Calculated properties

Calculations on polar orthorhombic (Pca21) ZrO2 with Y on 3.12% of the cation sites and Nb on 3.12% of the cation sites (stress-free, one quasi-random Zr30YNbO64 cell) with r2SCAN+rVV10 yield a volume/cation of 33.98 Å3 and a mean polar off-site displacement of the anion sublattice from fluorite of 0.286 angstrom.
Calculations on Pca2₁ Hf0.5Zr0.5O2 with 6.25% Nb on cation sites and 3.12% N on anion sites (stress-free, single Hf15Zr15Nb2O62N2 special quasirandom structure, collective polarization reversal through the nonpolar tetragonal intermediate) with r2SCAN+rVV10 yield a transition-state cell volume normalized per cation site of 33.52 Å3 and a calculated Eg (at the transition state) of 3.67 eV.
With r2SCAN+rVV10, we obtain for AlN in the flat-layer P6_3/mmc-type hexagonal structure (planarity imposed), 25% of cation sites occupied by B (fully relaxed Al36B12N48 supercell, one special quasi-random structure) a volume/cation of 18.76 Å3 and a unit-cell c/a ratio of 1.536.
With r2SCAN+rVV10, we obtain for ZrO2:Ce (Pca2₁, Ce on 6.25% of cation sites) (Zr30Ce2O64 SQS (one configuration), (001) film strained biaxially by +1%, collective polarization reversal with role reversal of polar and spacer layers) a transition-state cell volume normalized per cation site of 34.93 Å3 and a calculated Eg (at the transition state) of 2.59 eV.
Calculations on HfO2:Sn (Pca2₁, Sn on 25% of cation sites) (fully relaxed Hf24Sn8O64 supercell, one special quasi-random structure) with r2SCAN+rVV10 yield a volume/cation of 33.33 Å3 and a mean polar off-site displacement of the anion sublattice from fluorite of 0.249 angstrom.
Calculations on HfO2:(La,Nb) in the polar Pca2₁ phase, on 6.25% and 6.25% of cation sites respectively ((001) film, equibiaxial strain -2%, one SQS realization, cell contents Hf28La2Nb2O64) with r2SCAN+rVV10 yield a volume/cation of 32.90 Å3, a mean polar off-site displacement of the anion sublattice from fluorite of 0.294 angstrom and an in-plane film stress, averaged over the two in-plane directions (tensile > 0) of -9.7 GPa.
With r2SCAN+rVV10, we obtain for polar orthorhombic (Pca21) ZrO2 with N on 3.12% of the anion sites and F on 3.12% of the anion sites (supercell of Zr32O60N2F2, σij = 0 for all components) a volume/cation of 34.06 Å3 and a mean polar off-site displacement of the anion sublattice from fluorite of 0.284 angstrom.
Calculations on ZrO2:Ti (Pca2₁, Ti on 6.25% of cation sites) (Zr30Ti2O64 SQS supercell, one configuration, matched to the polar phase's (001) plane at +2% biaxial strain, own lowest-energy orientation) with r2SCAN+rVV10 yield a volume/cation of 34.45 Å3 and an in-plane film stress, averaged over the two in-plane directions (tensile > 0) of 5.1 GPa.